Calculations on AlSiCN (space group Pca2_1) with DFT (r2SCAN) yield a shear modulus G of 160 GPa and an elastic modulus (E) of 385 GPa.
With DFT (r2SCAN), we obtain for Sc3Ru3CP2 (space group P-62m) an enthalpy of formation of -0.93 eV atom⁻¹.
With DFT (r2SCAN), we obtain for Sc3S4 (space group I4/mmm) a density ρ of 3.17 g cm⁻³, an energy relative to the most stable decomposition products of 49 meV per atom, a cohesive energy of 5.57 eV atom⁻¹ and a DOS(E_F) of 0.26 per eV per atom.
With DFT (r2SCAN), we obtain for Lu2BaO4 (space group Cmcm) a mean atomic volume of 15.0 Å³/atom.